Simulation summary

Si, C on a lattice site next to a F interstitial, charge 0, spin 1/2, about Cs symmetry, nucleus: Si with 1 F at 1.83 Å, 1 C at 1.95 Å and 2 Si at 2.38 to 2.39 Å, with the most spin
functional: DD-PBE0 on HSE06 geometries
remark: this charge is never the stable one; probably depends on the cell's size
∫(ρ↑ − ρ↓) dV over the atom's Voronoi cell: 0.169 electrons

4H-SiC, N dopant on a C site next to an O interstitial, 4H polytype, charge 0, spin 1/2, on the quasi-cubic site of C, about Cs symmetry, nucleus: Si with 1 N at 1.81 Å and 3 C at 1.87 Å, 2.73 Å from the atom with the most spin
functional: r2SCAN on HSE06 geometries
remark: this charge is never the stable one
∫(ρ↑ − ρ↓) dV over the atom's Voronoi cell: 0.059 electrons

monoclinic HfO2 (space group P2_1/c), Cu interstitial, charge 0, spin 1/2, about C1 symmetry, nucleus: Hf with 7 O at 2.08 to 2.26 Å and 1 Cu at 2.70 Å, 2.7 Å from the atom with the most spin
functional: DFT-HSE06
remark: this charge is never the stable one
∫(ρ↑ − ρ↓) dV over the atom's Voronoi cell: 0.111 electrons
s-orbital spin population in the atom's PAW sphere: 0.001 electrons
PAW-sphere p spin population of the atom: 0.002 electrons
d-projected spin magnetization within the atom's PAW sphere: 0.095 electrons

β-Si3N4, C dopant on a N site next to a P dopant on a Si site, charge -1, spin 1/2, on the N site with 3 Si at a mean 1.74 Å, about Cs symmetry, nucleus: Si with 4 N at 1.68 to 1.74 Å, 3.0 Å from the atom with the most spin, mean of 2 alike
functional: DFT-HSE06
remark: this charge is never the stable one
∫(ρ↑ − ρ↓) dV over the atom's Voronoi cell: 0.044 electrons
s-orbital spin population in the atom's PAW sphere: 0.009 electrons
PAW-sphere p spin population of the atom: 0.016 electrons
d-projected spin magnetization within the atom's PAW sphere: 0.008 electrons